Calculated properties

When Sc7HfZr4 (P2/m) is calculated with DFT-r2SCAN, the total magnetic moment per atom is 0.00 μB/atom.
When Rb2AgCu2F7 (I4/mmm) is calculated with r2SCAN+U, the total magnetic moment per atom is 0.00 μB/atom.
We ran DFT-r2SCAN on V6Ga2N (I4/mmm) and found that its total magnetic moment per atom is 0.00 μB/atom.
When ThFe2Al10 (Cmcm) is calculated with DFT-r2SCAN, the total magnetic moment per atom is 0.00 μB/atom.
We ran DFT-r2SCAN on Ti3TaCo2 (P4/mmm) and found that its total magnetic moment per atom is 0.27 μB/atom.
When strontium copper borate (I-42m) is calculated with DFT-r2SCAN, the total magnetic moment per atom is 0.00 μB/atom.
When Y2Co2Zn15 (R-3m) is calculated with DFT-r2SCAN, the total magnetic moment per atom is 0.00 μB/atom.
When C6H6FeN3O2S (P-1) is calculated with r2SCAN+rVV10, the total magnetic moment per atom is 0.00 μB/atom.